First-principles data

- 4H-SiC in P63mc, interstitial Fe, in its lowest form at each charge: DFT (r2SCAN) (remark: not checked against measurements) lowest principal value of the elastic dipole (positive if it expands the crystal) (charge +2, Fermi level at the valence band top) -1.1 eV, middle principal value of the elastic dipole (positive if it expands the crystal) (charge +2, Fermi level at the valence band top) 12.3 eV, highest principal value of the elastic dipole (positive if it expands the crystal) (charge +2, Fermi level at the valence band top) 12.3 eV
- beta-Si3N4 in P63/m, B on Si's site next to C on Si's site, in its lowest form at each charge: DD-r2SCAN (remark: the supercell may bias an open shell's anisotropy; not checked against measurements) lowest principal value of the elastic dipole (positive if it expands the crystal) (charge 0) -32.5 eV, middle principal value of the elastic dipole (positive if it expands the crystal) (charge 0) -21.0 eV, highest principal value of the elastic dipole (positive if it expands the crystal) (charge 0) -4.4 eV
- ordered Hf₀.₅Zr₀.₅O₂ in Pc, aluminum on the hafnium site, an ordered alloy, in its lowest form at each charge: DFT (r2SCAN) (remark: not checked against measurements) lowest principal value of the elastic dipole (positive if it expands the crystal) (charge -1, Fermi level at the valence band top) -6.6 eV, middle principal value of the elastic dipole (positive if it expands the crystal) (charge -1, Fermi level at the valence band top) -5.5 eV, highest principal value of the elastic dipole (positive if it expands the crystal) (charge -1, Fermi level at the valence band top) 3.3 eV
- bixbyite In₂O₃ in Ia3̄, nitrogen at an interstitial site, in the lowest form on its migration path: DFT-PBEsol (remark: a rival form or path lies close; not checked against measurements) lowest principal value of the elastic dipole (positive if it expands the crystal) (charge +3, Fermi level at the valence band top) 15.7 eV, middle principal value of the elastic dipole (positive if it expands the crystal) (charge +3, Fermi level at the valence band top) 18.2 eV, highest principal value of the elastic dipole (positive if it expands the crystal) (charge +3, Fermi level at the valence band top) 20.5 eV